First-principles data

We ran r2SCAN+rVV10 on monoclinic Y₄RhTe₂Se (#10) and found that its shear modulus is 35.1 GPa, its Young's modulus is 89.7 GPa, its Poisson ratio is 0.28, its density is 6.18 g/cm³, its hydrostatic bulk modulus is 67.5 GPa and its universal anisotropy index is 0.72.
When rhombohedral Sc₄AgGa₂Al (#166) is calculated with r2SCAN, the shear modulus is 35.5 GPa, the Young's modulus is 93.5 GPa, the Poisson ratio is 0.32, the density is 4.91 g/cm³, the hydrostatic bulk modulus is 85.0 GPa and the universal anisotropy index is 5.2.
When tetragonal BaPt₂Al₉ (#141) is calculated with r2SCAN, the shear modulus is 52.4 GPa, the Young's modulus is 132 GPa, the Poisson ratio is 0.26, the density is 6.02 g/cm³, the hydrostatic bulk modulus is 90.1 GPa and the universal anisotropy index is 0.57.
We ran r2SCAN+rVV10 on Cr4SnTe8 (R-3m) and found that its shear modulus is 17.9 GPa, its Young's modulus is 45.7 GPa, its Poisson ratio is 0.27, its density is 5.99 g/cm³, its hydrostatic bulk modulus is 31.6 GPa and its universal anisotropy index is 1.2.
When monoclinic V₄Rh (#12) is calculated with r2SCAN, the shear modulus is 85.3 GPa, the Young's modulus is 227 GPa, the Poisson ratio is 0.33, the density is 7.70 g/cm³, the hydrostatic bulk modulus is 221 GPa and the universal anisotropy index is 0.16.
We ran r2SCAN on tetragonal ScZrPdZn (#99) and found that its shear modulus is 38.9 GPa, its Young's modulus is 104 GPa, its Poisson ratio is 0.34, its density is 7.00 g/cm³, its hydrostatic bulk modulus is 111 GPa and its universal anisotropy index is 0.52.
When BaPd2Ag3 (P6/mmm) is calculated with r2SCAN, the shear modulus is 33.2 GPa, the Young's modulus is 87.8 GPa, the Poisson ratio is 0.32, the density is 8.87 g/cm³, the hydrostatic bulk modulus is 81.5 GPa and the universal anisotropy index is 0.18.
We ran r2SCAN on hexagonal Ca₃NiAl₃Ge₂ (#189) and found that its shear modulus is 54.0 GPa, its Young's modulus is 129 GPa, its Poisson ratio is 0.19, its density is 3.77 g/cm³, its hydrostatic bulk modulus is 69.8 GPa and its universal anisotropy index is 0.24.